We ran HSE on a neutral Fe-site vacancy (site 2 of 2) in AlFe6Ge (#187) (relative to the pure elements, supercell of 24 atoms) (remark: doubtful: it includes the strain energy of another functional's geometry) and found that its formation enthalpy is 0.79 eV.
We ran revTPSS on the (100) surface of Si (P21/m) (14.2 Å film, hydrogen-capped) and found that its VBM depth below vacuum is 5.01 eV.
When a (001)-oriented slab of iron arsenide (roughly 9 Å in thickness, outermost As sites occupied by Bi) is calculated with HSE, the calculated band-gap energy is 0.00 eV.
When the (110) surface of Mg2RhAu (P4/mmm) (13.7 Å film) is calculated with HISS+SOC (remark: doubtful: it includes the strain energy of another functional's geometry), the E_surf is 1.31 J m-2.
When Al4NiRh2Ru (#38) is calculated with r²SCAN, the cell parameter a is 4.154 angstrom, the length of lattice vector b is 5.965 angstrom and the c-axis lattice parameter is 8.306 angstrom.
When a neutral Ag-site vacancy in AgS2 (#205) (S-rich environment, 24 atoms per supercell) is calculated with HSE (remark: doubtful: it includes the strain energy of another functional's geometry), the formation enthalpy is 1.13 eV.
We ran vdW-DF-cx on Y2OBr2 (C2/m) and found that its D(E) averaged from about 0.4 eV below to about 0.4 eV above EF is 0.516 states/eV per atom.
We ran r²SCAN on a neutral Se vacancy (site 1 of 2) in Sc4GeSe3 (I4/mmm) (32-atom cell) and found that its D(E) averaged from about 0.4 eV below to about 0.4 eV above EF is 0.420 states/eV per atom.